First-principles data

crystal	symmetry	method	result
BeAl2Se4	#82	HSEsol	calculated Eg^dir 3.14 eV; D_calc 4.13 g/cm³; energy relative to competing phases 13 meV per atom
LiRuO2F2	P-421m	r2SCAN	calculated Eg^dir 0.41 eV
Be2OF2	Cmc21	r2SCAN	calculated Eg^dir 8.53 eV
Sr2ThTiO6	#14	HSE06	calculated Eg^dir 4.67 eV